{"formula": "clean (110) facet of W", "case": "reaction SiH3(NiPr2) → SiH2(NiPr2)* + H* (SiH3(NiPr2) = (diisopropylamino)silane) at a full inhibitor layer of aniline (bound by aniline → C6H6N* + ½ H2; 2.7 per nm²), in-plane cell area 1.48 nm²", "xc": "optB88-vdW//r2SCAN+rVV10", "remark": "not checked against measurements", "reaction energy (from the separated reactants to the adsorbed products) [eV]": -1.33}
{"formula": "amorphous Ta2O5 with 4.7 OH/nm²", "case": "reaction Mo(MeCp)(CO)2(NO) → Mo(MeCp)(CO)(NO)* + CO (Mo(MeCp)(CO)2(NO) = dicarbonyl(methylcyclopentadienyl)(nitrosyl)molybdenum), in-plane cell area 1.27 nm²", "xc": "ωB97M-V//r2SCAN+rVV10", "remark": "r2SCAN+rVV10 missed its lab check on barriers; one patch of a glass that a learned potential made; other bonds change too; the slab has a lower form", "activation barrier (from the adsorbed state) [eV]": 1.25, "transition-state energy (relative to the separated reactants) [eV]": -0.23}
{"formula": "amorphous HfO2 with 6.7 OH per nm²", "case": "HfCl4 adsorbed on a full inhibitor layer of benzoic acid (bound by PhCOOH + OH* → C7H5O2* + H2O; 5.0 per nm²), 1.19 nm² cell, gas at 10 Pa", "xc": "transition-state theory on HSE06-D3(BJ)//r2SCAN+rVV10", "remark": "not checked against measurements; one patch of a glass that a learned potential made; with estimated vibrations", "log10 of the equilibrium fractional coverage by the intact molecule, ignoring reactions (250 °C)": -8.3}
{"formula": "bare Cu(111)", "case": "reaction C7H5O2* → C7H5O* + O* at a full inhibitor layer of benzoic acid (bound by PhCOOH → C7H5O2* + ½ H2; 5.4 per nm²), 1.48 nm² cell", "xc": "rev-vdW-DF2//r2SCAN+rVV10", "remark": "r2SCAN+rVV10 missed its lab check on layers' densities and losses; other bonds change too; the products may lie far above their lowest places", "reaction energy (to the adsorbed products) [eV]": 2.09}
{"formula": "amorphous Al2O3 with 7.2 OH/nm²", "case": "reaction C4H7O2* + H2 → nPrCOOH + H* at a full inhibitor layer of butanoic acid (bound by nPrCOOH + OH* → C4H7O2* + H2O; 4.5 per nm²), in-plane cell area 1.11 nm²", "xc": "rev-vdW-DF2//r2SCAN+rVV10", "remark": "r2SCAN+rVV10 missed its lab check on layers' densities and losses; a higher saddle may lie on the way; one patch of a glass that a learned potential made; the reference surface relaxed to a lower form; the slab has a lower form", "activation barrier (from the adsorbed state) [eV]": 1.91, "transition-state energy (relative to the separated reactants) [eV]": 1.83}
{"formula": "clean (0001) facet of Ru", "case": "reaction C12H28NSi* → CH2* + C11H26NSi* at a full inhibitor layer of (dimethylamino)dimethyl(octyl)silane (bound by SiMe2(nOct)(NMe2) → SiC12H28N* + ½ H2; 1.9 per nm²), in-plane cell area 1.57 nm²", "xc": "r2SCAN+rVV10", "remark": "some of the layer's molecules broke further as it was packed; the reference surface relaxed to a lower form", "Bader charge of the reacting Si atom at the transition state [e]": 2.58, "Bader charge of the reacting C atom at the transition state [e]": -0.89, "Bader charge of the reacting N atom at the transition state [e]": -1.39}
{"formula": "amorphous SiO2 with 4.1 OH/nm²", "case": "reaction [C4H10O2Si]H* + Ru(EtCp)2 → [C4H10O2Si]Ru(EtCp)* + EtCpH (Ru(EtCp)2 = bis(ethylcyclopentadienyl)ruthenium) at a full inhibitor layer of butyltrihydroxysilane (bound by Si(nBu)(OH)3 + H* → SiC4H11O2* + H2O; 2.8 per nm²), less one molecule per cell,, 10 Pa gas pressure, 1.45 nm² cell", "xc": "transition-state theory on r2SCAN+rVV10", "remark": "not checked against measurements; an unconfirmed saddle; one patch of a glass that a learned potential made; the slab has a lower form; with estimated vibrations", "Arrhenius activation energy of the reaction from the adsorbed state (250 °C) [eV]": 2.07, "log10 of the reverse rate constant in s⁻¹ (250 °C)": 4.0, "log10 of the reaction probability per collision (250 °C)": -18.2}
{"formula": "clean TiN (100) facet", "case": "reaction [C8H17O3P]H* + MoCl5 → [C8H17O3P]MoCl4* + HCl at a full inhibitor layer of octylphosphonic acid (bound by OctPO3H2 → PC8H18O3* + ½ H2; 5.0 per nm²), 10 Pa gas pressure, 1.78 nm² cell", "xc": "transition-state theory on optB88-vdW//r2SCAN+rVV10", "remark": "not checked against measurements; a higher saddle may lie on the way; the adsorbed precursor is ionized, so this holds only at about one per cell; with estimated vibrations", "log10 of the net rate per site in s⁻¹, ignoring competing reactions (250 °C)": -8.1, "log10 of the net rate per site in s⁻¹, ignoring competing reactions (400 °C)": -6.8, "log10 of the net rate per site in s⁻¹, ignoring competing reactions (550 °C)": -6.0}